hybrid DFT (HSE06) run on K₃Li(SeO₄)₂ [P3̄m1] finished: theoretical minimum vertical gap between the valence and conduction bands = 5.98 eV, theoretical band gap with SOC = 5.99 eV
DFT (r2SCAN) run on Zr₂Ti₂Co [C2/m] finished: density of states at the Fermi level = 1.22 per eV per atom